Simulation summary

Compound & Case & Theory & Remark & Result \\
\hline
H-transfer step from adsorbed SiH$_2$OH to the Mo(110) surface, SiH$_2$OH* → SiHOH* + H* & - & rev-vdW-DF2 & this method missed its lab check & reaction barrier measured from the adsorbed reactant 0.09 eV \\
non-crystalline AlN & reaction Al-N + H2 → Al-H + H-N of one molecule with one Al-N bond, at one 1.9 Å bond picked as typical, with the attacked Al bonded to 4 N, and the leaving N to 4 Al at angles of 112°, 116° and 121° to the bond & rev-vdW-DF2 on r²SCAN+rVV10 geometries & the same calculation in r2SCAN+rVV10 missed its lab check on reaction energies; a learned potential made the glass; other bonds change too; the search is unsure in glasses with a metal; the attacked bond doesn't fully break & net reaction energy E$_{rxn}$ (reference: molecule in vacuum and empty glass matrix, negative values favorable) 0.70 eV \\